Computed values

body-centered cubic molybdenum
functional: DFT (PBEsol)
near-Fermi-level density of states (DOS, window half-width ≈ 0.2 eV): 0.615 states/eV per atom
Fermi velocity averaged over the Fermi surface: 8.058 10⁵ m/s
Hill shear modulus: 126.5 GPa
modulus of elasticity (Hill average): 329.9 GPa
elastic modulus C11: 496.7 GPa
elastic modulus C12: 173.7 GPa
lab value: shear modulus 125 GPa (polycrystal, 293 K), Young's modulus 324 GPa (bcc), C11 463 GPa (bcc, single crystal, 300 K), C12 176 GPa (single crystal, 293 K, ultrasonic)

hexagonal niobium diboride
functional: DFT (PBE)
basal-plane ρλ: 6.117 10⁻¹⁶ Ω m²
ρ × λ parallel to the c axis: 5.907 10⁻¹⁶ Ω m²